| Compound | Symmetry | Theory | Conduction-band effective mass [m0] |
|---|---|---|---|
| KTlCu2Br4 | I222 | DFT (r2SCAN) | 5.88 |
| SrZrO2Se | P4mm | rSCAN | 0.48 |